First-principles data

ordered Cd₀.₇₅Zn₀.₂₅S₀.₇₅Te₀.₂₅ [P3m1] by DFT (PBEsol) (remark: doubtful: it includes the strain energy of another functional's geometry) -> E_f -0.54 eV per atom
Pd₂AlSn [P2₁/c] by r2SCAN+SOC (remark: doubtful: it includes the strain energy of another functional's geometry) -> E_f -0.63 eV per atom